First-principles data

Task: estimate the HSE06 hybrid DFT result for the (11-20) surface of Sc3O (space group P6322) (11.1 Å film).
Answer: calculated E_gap 0.00 eV

Q: What does HSE06 hybrid DFT give for orthorhombic In2Pt3Sb (space group Cmcm)?
A: The calculated E_gap is 0.00 eV.

Task: estimate the r2SCAN meta-GGA result for a (10-11) film of SiO2 (about 14 Å thick).
Answer: calculated E_gap 2.83 eV

Q: What does PBEsol+D3 give for AuN2Se (space group P-1)?
A: The calculated E_gap is 1.22 eV.